Computed values

PtNiY<sub>2</sub>Ca<sub>6</sub> [#38]; r2SCAN meta-GGA; formation energy -0.3 eV per atom
IrLaC<sub>2</sub> [#38]; r2SCAN meta-GGA; net magnetic moment μ 0.0 μB per atom
CsSnBr3 [Cmc21]; r²SCAN+rVV10; atomic volume 39 Å^3/atom
Cs<sub>2</sub>Br<sub>5</sub>F [#99]; r²SCAN+rVV10; formation energy -1.2 eV per atom
double perovskite Ca<sub>3</sub>TeO<sub>6</sub>; r2SCAN meta-GGA; net magnetic moment μ 0.0 μB per atom
AgFeS2 [I-42d]; r²SCAN+rVV10; density ρ 4.63 g/cm³; decomposition energy (negative if stable) 7 meV atom⁻¹; cohesion energy 3.98 eV per atom [expt.: density 4.53 g/cm³ (chalcopyrite)]
SrInON [P63mc]; r²SCAN with independent particles and r²SCAN's gap; IPA optical dielectric constant 5.64; spread in the absorption edge across light polarizations 0.37 eV
BiPb<sub>2</sub>NaO<sub>6</sub> [#146]; HSE06 hybrid DFT; calculated bandgap energy 1.6 eV